First-principles data

According to r2SCAN meta-GGA, KW2SbO8 (space group P1) has a magnetic moment of 0.00 μ_B/atom.

At the r2SCAN meta-GGA level, FeGa2Al (space group P42/mnm) shows a magnetic moment of 0.00 μ_B/atom.

At the r2SCAN+U level, BaNiO2 (space group Cmcm) shows a magnetic moment of 0.00 μ_B/atom.

At the r2SCAN+rVV10 level, the (10-10) facet of wurtzite InP (space group P63mc) shows an E_surf of 0.75 J/m^2. As measured, InP (F-43m) has a surface energy of 0.86 J/m² ((110) face, fracture surface energy).

At the r2SCAN+rVV10 level, MgAuSb (space group F-43m) shows a modulus of rigidity (G) of 29 GPa and an E of 77 GPa.

At the r2SCAN meta-GGA level, BaHg2As2 (space group Pnma) shows a D_calc of 8.32 g cm⁻³, an energy relative to competing phases of 32 meV per atom, an E_coh of 2.30 eV/atom and a N(E_F) of 0.03 per eV per atom.

At the r2SCAN meta-GGA level, the (105) facet of Sc4ZrP5 (space group Immm) shows a WF of 4.05 eV.

According to r2SCAN+rVV10, Fe(OH)F (space group R3m) has a formation energy of -1.62 eV/atom.

At the r2SCAN meta-GGA level, FeNi (space group I41/amd) shows a maximum local magnetic moment of 3.03 μ_B, a saturation magnetisation μ_0M_s of 1.90 T, a Fermi-level spin polarization magnitude of 68 % and an energy by which FM order is favored over the best competing order of 107 meV per magnetic atom. In experiments on Fe0.5Ni0.5 (alloy, Fm-3m), the ordered moment is 2.6 μB (for Fe, neutron diffraction and magnetometry). In experiments on FeNi (Fm-3m), the saturation magnetisation is 1.596 T (298 K).

According to r2SCAN+rVV10, HgCd2SeS2 (space group Cmc21) has a r2SCAN phonon thermal conductivity in the a direction at 300 K from Boltzmann transport theory of 0.85 W/m·K, a lattice thermal conductivity along the b axis at 300 K (BTE, r2SCAN) of 0.95 W/m·K, a lattice contribution to the c-axis thermal conductivity at 300 K from Boltzmann transport theory at the r2SCAN level of 1.15 W/m·K, a mean free path above which phonons carry half of the heat at 300 K (Boltzmann transport, r²SCAN) of 9.0 nm, an average LTC at 300 K excluding isotope scattering, from r2SCAN Boltzmann transport calculations of 0.99 W/m·K and a four-phonon contribution to the total scattering rate of heat-carrying phonons at 300 K (BTE, r2SCAN) of 33.2 %.

According to r2SCAN meta-GGA, wurtzite AlSb (carriers: holes, per-atom: 0.05) has a r2SCAN-calculated critical temperature for superconductivity at a hole doping level of 0.05 per atom of 0.0 K, a T_c (anisotropic, r2SCAN, 0.05 holes/atom) of 0.0 K, an EPC constant λ at a p-type doping level of 0.05 holes/atom (r2SCAN) of 0.22 and a r2SCAN logarithmically averaged phonon energy ħω_log at a doping of 0.05 holes per atom of 15.5 meV.

According to HSEsol, Cu2B2Se3S (space group Pmn21) has a static dielectric constant ε_0 of 8.4.

At the r2SCAN meta-GGA level, WCoPt (space group Imm2) shows a calculated energy band gap of 0.00 eV.

At the r2SCAN+rVV10 level, CsBi (space group P212121) (temperature: 300) shows a lattice contribution to the c-axis thermal conductivity at 300 K from Boltzmann transport theory at the r2SCAN level of 0.20 W/m·K.

According to r2SCAN meta-GGA, Mg2ZnP2 (space group P3m1) has a cell volume per atom of 18.2 Å³/atom.

At the r2SCAN+rVV10, harmonic level, NaHg (space group Pm-3m) shows a min ω_opt(Γ) (r2SCAN, < 0 if imaginary) of 142 cm-1, a highest optical phonon frequency at the Gamma point calculated with r2SCAN without LO/TO splitting of 142 cm-1, a softest cell-doubling zone-boundary phonon in r2SCAN (imaginary frequencies given as negative) of -20 cm-1, a r2SCAN most negative phonon frequency (0 if no imaginary modes) of -20 cm-1 and a highest phonon frequency calculated with r2SCAN of 173 cm-1.

At the r2SCAN meta-GGA level, Cu3Rh4O8 (space group R-3m) (remark: the magnetic order is undecided) shows a maximum local magnetic moment of 0.16 μ_B, a saturation magnetisation μ_0M_s of 0.06 T, a Fermi-level spin polarization magnitude of 70 % and an energy by which FM order is favored over the best competing order of 0.0 meV per magnetic atom.

According to TASK, 10H-SiC (space group P3m1) has a calculated E_g^dir − E_g (TASK) of 1.23 eV.

At the DD-r2SCANH with spin-orbit coupling level, ZnAlAsSe (space group P3m1) shows a calculated energy band gap of 2.62 eV.

According to r2SCAN+rVV10, CaO2 (space group I4/mmm) has a cell volume per atom of 11.8 Å³/atom.

According to r2SCAN meta-GGA, the (102) facet of BaPt2Be2 (space group I4/mmm) has a WF of 3.54 eV.

According to Boltzmann transport at a constant relaxation time (r2SCAN's bands fitted to HSE06's, with spin-orbit coupling), LiCuO (space group I4/mmm) (temperature: 600, bands: hse06, doping: 21) has a thermoelectric power for 10²¹ electrons/cm³ at 600 K assuming a constant relaxation time of -59 uV/K, a conductivity effective mass m*_c at 600 K for an electron concentration of 10²¹ cm⁻³ of 0.78 m0, a N_v*K* (n-type, n = 10²¹ cm⁻³, T = 600 K) of 1.5, an n-type PF_max (600 K, τ = 10 fs) of 17.3 μW/(cm K²), an n-type PF_max (best axis, 600 K, τ = 10 fs) of 18.9 μW/(cm K²) and a peak σS² along the most favorable axis relative to σS² along the least favorable axis at equal n-type doping (600 K) of 1.1.

At the r2SCAN+U level, HfV2O6 (space group C2/m) shows a D_calc of 5.10 g cm⁻³ and an energy relative to competing phases of 57 meV per atom.

At the r2SCAN meta-GGA level, LiCa4Tl3 (space group R-3m) shows a cell volume per atom of 28.7 Å³/atom.

According to r2SCANh, Pb4La4Ti7O24 (space group P-3) has a magnetic moment of 0.00 μ_B/atom.

According to r2SCAN+U, Co3Mn5O16 (space group Cm) has a D_calc of 5.00 g cm⁻³ and an energy relative to competing phases of 99 meV per atom.

At the r2SCAN meta-GGA level, ThB4 (space group P4/mbm) shows a modulus of rigidity (G) of 187 GPa and an E of 431 GPa. Measurements on it find a Young's modulus of 148 GPa (ThB4 type).

According to r2SCAN meta-GGA, ScTe (space group P-6m2) has a maximum local magnetic moment of 0.48 μ_B, a saturation magnetisation μ_0M_s of 0.20 T, a Fermi-level spin polarization magnitude of 15 % and an energy by which FM order is favored over the best competing order of 36 meV per magnetic atom.

At the r2SCAN meta-GGA level, ordered W0.75Mo0.25 (space group Pm-3n) shows a bulk modulus B_0 of 304 GPa.

At the r2SCAN meta-GGA level, the (112) facet of Pd3S (space group Cmcm) shows a WF of 5.16 eV.

According to r2SCAN+rVV10, Sr2RuC18H18Br4Cl2 (space group P-1) has a cell volume per atom of 11.9 Å³/atom.

At the r2SCAN+rVV10 level, K6PdH2 (space group P-3m1) shows a D_calc of 1.35 g cm⁻³, an E_coh of 1.74 eV/atom and a N(E_F) of 0.366 per eV per atom.